Simulation summary

gaseous TaF3(OH)2 by PBE0-D3(BJ) -> shortest Ta-F bond in the coordination sphere of the central atom 1.860 Å, maximum Ta-F distance between the central atom and its ligands 1.885 Å, Ta-O bond length (central atom to ligand) 1.880 Å, IAO atomic charge at the Ta centre 2.13 e, QTAIM charge on the central Ta 3.17 e
gaseous TaF4(NH2)⁻, doublet, anion of: amidotetrafluorotantalum by ωB97X-D3(BJ) -> shortest distance from the central tantalum atom to a ligand fluorine atom 1.928 Å, largest Ta–F separation between centre and ligand 2.007 Å, Ta–N distance 1.991 Å, θ_min(F–Ta–F) 90 deg, maximum F-Ta-F angle 180 deg, smallest F–Ta–N bond angle 89 deg
gaseous TaF4Cl by PBE0-D3(BJ) -> shortest Ta-F bond in the coordination sphere of the central atom 1.840 Å, maximum Ta-F distance between the central atom and its ligands 1.872 Å, Ta-Cl bond length (central atom to ligand) 2.261 Å, IAO atomic charge at the Ta centre 2.07 e, QTAIM charge on the central Ta 3.12 e
gaseous TaF4(OiPr)⁻, doublet, anion of: tetrafluoro(isopropoxo)tantalum by ωB97X-D3(BJ) -> shortest distance from the central tantalum atom to a ligand fluorine atom 1.940 Å, largest Ta–F separation between centre and ligand 1.964 Å, Ta–O distance 1.951 Å, θ_min(F–Ta–F) 85 deg, maximum F-Ta-F angle 157 deg, smallest F–Ta–O bond angle 87 deg
gaseous TaF5(NHMe2) by PBE0-D3(BJ) -> shortest Ta-F bond in the coordination sphere of the central atom 1.854 Å, maximum Ta-F distance between the central atom and its ligands 1.887 Å, Ta-N bond length (central atom to ligand) 2.325 Å, IAO atomic charge at the Ta centre 2.19 e, QTAIM charge on the central Ta 3.25 e
gaseous TaF4(OiPr), name: tetrafluoro(isopropoxo)tantalum by ωB97X-D3(BJ) -> shortest distance from the central tantalum atom to a ligand fluorine atom 1.877 Å, largest Ta–F separation between centre and ligand 1.893 Å, Ta–O distance 1.820 Å, θ_min(F–Ta–F) 86 deg, maximum F-Ta-F angle 161 deg, smallest F–Ta–O bond angle 99 deg
gaseous TaF4(NCO)⁻, doublet, anion of: tetrafluoro(isocyanato)tantalum by ωB97X-D3(BJ) -> shortest distance from the central tantalum atom to a ligand fluorine atom 1.930 Å, largest Ta–F separation between centre and ligand 1.939 Å, Ta–N distance 2.065 Å, θ_min(F–Ta–F) 84 deg, maximum F-Ta-F angle 160 deg, smallest F–Ta–N bond angle 87 deg
gaseous TaF4Br by PBE0-D3(BJ) -> shortest Ta-F bond in the coordination sphere of the central atom 1.841 Å, maximum Ta-F distance between the central atom and its ligands 1.871 Å, Ta-Br bond length (central atom to ligand) 2.411 Å, IAO atomic charge at the Ta centre 2.03 e, QTAIM charge on the central Ta 3.07 e
gaseous TaF4(NHtBu), name: (tert-butylamido)tetrafluorotantalum by ωB97X-D3(BJ) -> shortest distance from the central tantalum atom to a ligand fluorine atom 1.877 Å, largest Ta–F separation between centre and ligand 1.887 Å, Ta–N distance 1.937 Å, θ_min(F–Ta–F) 90 deg, maximum F-Ta-F angle 178 deg, smallest F–Ta–N bond angle 89 deg
gaseous TaF4(OSiMe3)⁻, doublet, anion of: tetrafluoro(trimethylsiloxo)tantalum by ωB97X-D3(BJ) -> shortest distance from the central tantalum atom to a ligand fluorine atom 1.930 Å, largest Ta–F separation between centre and ligand 1.978 Å, Ta–O distance 1.961 Å, θ_min(F–Ta–F) 84 deg, maximum F-Ta-F angle 157 deg, smallest F–Ta–O bond angle 84 deg
gaseous TaF4I by PBE0-D3(BJ) -> shortest Ta-F bond in the coordination sphere of the central atom 1.841 Å, maximum Ta-F distance between the central atom and its ligands 1.871 Å, Ta-I bond length (central atom to ligand) 2.630 Å, IAO atomic charge at the Ta centre 1.97 e, QTAIM charge on the central Ta 3.00 e
gaseous TaF4Cl⁻, doublet, anion of: chlorotetrafluorotantalum by ωB97X-D3(BJ) -> shortest distance from the central tantalum atom to a ligand fluorine atom 1.899 Å, largest Ta–F separation between centre and ligand 1.977 Å, Ta–Cl distance 2.450 Å, smallest Cl–Ta–F bond angle 89 deg, maximum Cl–Ta–F valence angle 177 deg, θ_min(F–Ta–F) 88 deg
gaseous TaF5(NH3), name: amminepentafluorotantalum by ωB97X-D3(BJ) -> shortest distance from the central tantalum atom to a ligand fluorine atom 1.859 Å, largest Ta–F separation between centre and ligand 1.890 Å, Ta–N distance 2.312 Å, θ_min(F–Ta–F) 89 deg, maximum F-Ta-F angle 162 deg, smallest F–Ta–N bond angle 81 deg